Simulation summary

r²SCAN predicts that Heusler Fe2TiSn (Fm-3m) has a magnetic moment per atom of 0.0 μB/atom.